DFT results

## diffusion of the pair of substitutional P and a vacancy on Al sites along the Σ5 (310)[001] symmetric tilt grain boundary in CsCl-type RhAl
RPBE results
remark: not checked against measurements
energy change on moving the defect from bulk RhAl to the boundary (negative if energetically favourable): -1.35 eV